First-principles data

Q: What does PBEsol give for Sc2Zr2FeRuCo2 in I4mm ((001) in-plane biaxial strain of +2.4%, no out-of-plane cell relaxation)?
A: The density of states N(E) averaged over approximately EF ± 0.2 eV is 0.422 states/eV per atom, the energy relative to the unstrained structure is 20.25 meV per atom and the ⟨σ∥⟩ (tension positive) is 8.326 GPa.

Q: What does r²SCAN give for Co5Pd in P-3m1 (at 10 GPa)?
A: The density of states N(E) averaged over approximately EF ± 0.2 eV is 0.762 states/eV per atom, the spin polarization near EF is -63.34 % and the maximum spin magnetic moment on a single atom is 1.977 μ_B.